[r²SCAN] C1 Cl6 Sr6 Te1 (P4/mmm, no. 123): cell volume per atom = 31.6 Å³/atom